First-principles data

periodic anatase TiO2/SnO2 (001) heterostructure, period of 5 + 1 cation planes, relaxed to zero stress, I-4m2 symmetry, axes a ≤ b referred to the ideal anatase cell / LDA (remark: the same calculation in r2SCAN+rVV10 missed its lab check) / soft-mode frequency along a: 237 cm-1 / soft-mode frequency along b: 237 cm-1 / soft-mode frequency along c: 359 cm-1 / soft-mode share of the ionic permittivity along a: 0.60 / soft-mode share of the ionic permittivity along b: 0.60 / soft-mode share of the ionic permittivity along c: 0.30
gas-phase dipolar dissociation WCl5(NiPr2) + e⁻ → WCl5⁻ + NiPr2⁺ (rearranged) + e⁻ / r²SCAN-D4//ωB97X-D3(BJ) (remark: not checked against measurements) / thermochemical threshold energy at 0 K: 3.54 eV
amorphous gallium-zinc oxide (1:5 Ga:Zn), Ga atom (bonded to 3 O and 1 H; to 4 O without the defect; 1.74 Å from the defect) at an O vacancy holding one H (charge +1; as H on metal; the missing O was bonded to 2 Ga and 1 Zn; nearest metals Ga at 1.9 Å, Ga at 2.0 Å, Zn at 2.6 Å, Zn at 3.0 Å and Zn at 3.4 Å) / r2SCAN (remark: not checked against measurements; a learned potential made the glass; without the cell's charged background, about 0.2 eV higher per unit of positive charge; with the core hole its sign may differ) / initial-state Ga 1s binding-energy shift (relative to its element's mean in the defect-free film): 0.86 eV / initial-state Ga 1s binding-energy shift (relative to the same atom without the defect): 0.67 eV
added Rh atom in a-Na2Si2O5, q = +2 e, Fermi level in mid-gap, arithmetic mean over the global-minimum sites of the cells / r2SCAN (remark: not checked against measurements; a learned potential made the glass) / solution energy (against bulk Rh): 2.72 eV / solution energy (against a free Rh atom): -2.68 eV
3-atom manganese nucleus on the clean InP(110) surface, lowest-energy isomer identified, without surface reaction / rev-vdW-DF2 (remark: the same calculation in r2SCAN+rVV10 missed its lab check; an atom lies within the surface; the intact adatom is only metastable; rests on an intact structure that is metastable against reacting with the surface; the flat form isn't level) / binding energy per atom against isolated adatoms (positive if bound): 0.56 eV
amorphous In-Ga-Zn-O (In:Ga:Zn = 1:3:6), O atom (bonded to 1 Ga and 2 Zn; 1.66 Å from the defect) at interstitial H (charge -1; as a hydroxyl; nearest metals Zn at 2.3 Å, Zn at 2.3 Å, Zn at 2.6 Å, Zn at 2.7 Å and In at 2.8 Å) / r2SCAN (remark: not checked against measurements; a learned potential made the glass; metals trap two of the electrons, and in HSE06 such forms are almost never as stable as charge +1; without the cell's charged background, about 0.2 eV higher per unit of positive charge; with the core hole its sign may differ) / initial-state O 1s binding-energy shift (relative to its element's mean in the defect-free film): 0.02 eV / initial-state O 1s binding-energy shift (relative to the same atom without the defect): 0.36 eV
hydrogen interstitial defect in a-In-Zn-O, In/Zn = 2/1, structure 4, 168 atoms per cell / DD-PBE0 + transition-state theory with r²SCAN prefactors (remark: a learned potential made the glass; the activation energy is too high, to judge by measurements) / log10 of the defect's diffusivity in cm²/s (charge +1, at 100 °C): -17.6 / log10 of the defect's diffusivity in cm²/s (charge +1, at 200 °C): -14.3 / log10 of the defect's diffusivity in cm²/s (charge +1, at 300 °C): -12.2 / log10 of the defect's diffusivity in cm²/s (charge +1, at 400 °C): -10.7
beta-Ga2O3, complex of Ca replacing Ga and an O vacancy (CaGa–VO), with the Ga site 4-coordinated by O (⟨d⟩ = 1.84 Å) and the O site 3-coordinated by Ga (⟨d⟩ = 1.91 Å), net spin moment 1 μ_B at q = +2, 0 μ_B at q = +1, q = +1 metastable / HISS (remark: the host also self-traps holes; such barriers missed their lab check, and real ones can be far lower) / classical capture barrier from the configuration-coordinate curves (hole capture at charge +1): 0.02 eV / Marcus capture barrier (hole capture at charge +1): 0.02 eV